Computed values

With DFT-PBEsol, we obtain for Sc at the Σ3 (110) twist grain boundary in bcc Mo (one solute atom per 0.84 nm²) (remark: only its sign in r2SCAN was checked against measurements) a change in ideal work of separation per segregant atom, Rice-Wang thermodynamic model, segregant at its most favourable site on either fracture surface (negative if embrittling) of -1.22 eV.